Computed values

Calculations on monoclinic C7H12AlBCl6N2 (P21, no. 4) with r²SCAN+rVV10 yield an electron mass (along b) of 20 m_e and an electron mass (along a) of 39 m_e. Calculations on tetragonal K7O2I2Br (I4/mmm, no. 139) with r²SCAN+rVV10 yield an electron mass (in the ab plane) of 0.38 m_e and an electron mass (along c) of 0.42 m_e. Calculations on triclinic C11H11BrS3Si (P-1, no. 2) with r²SCAN+rVV10 yield an electron mass (at 2° from a) of 0.35 m_e, an electron mass (at 12° from [01−1]) of 7.1 m_e and an electron mass (at 10° from [1−1−1]) of 10 m_e. Calculations on orthorhombic Ca3BiAs (Pmmn, no. 59) with r²SCAN+rVV10 yield an electron mass (along a) of 0.37 m_e, an electron mass (along c) of 0.48 m_e and an electron mass (along b) of 1.1 m_e.